r2SCAN+rVV10 run on clean (0001) surface of hexagonal La₂O₃, surface O atom (bonded to 4 La; 0.7 Å below the adsorbate-free surface's top heavy atom) beside intact adsorbed acetylacetone (enol), coverage 0.83 × 10¹⁴ cm⁻² (remark: at best metastable, as a reacted form is lower) finished: distance from O to its nearest bonded La neighbour = 2.31 angstrom, maximum O–La bond length = 2.83 angstrom